Calculated properties

Calculations on the Mn_Si substitutional defect at the (110) twin boundary in MnP-type NiSi (replacing silicon 3.3 Å from the grain-boundary plane, one solute atom for every 0.68 nm²) with DFT (r2SCAN) (remark: not checked against measurements) yield a segregation energy relative to a substitutional site in bulk NiSi (negative = favorable segregation) of -0.08 eV.